[r2SCAN] tetragonal InPdPrO4 (I4mm, tetragonal): magnetic moment per atom = 0.25 μB per atom
[PBE] hexagonal Ni11Lu3C4 (P6/mmm, hexagonal): magnetic moment per atom = 0.00 μB per atom